[r2SCAN meta-GGA] AlGa₂As₃ [P3m1], neutral aluminum antisite on the arsenic site (site 5 of 6), periodic cell with 36 atoms (remark: doubtful): calculated maximum bandgap in the neighbourhood of the Fermi energy = 0.417 eV
[TPSS] GaBP₂ [Pm]: calculated maximum bandgap in the neighbourhood of the Fermi energy = 0.610 eV, calculated E_gap (HOMO-LUMO) = 0.610 eV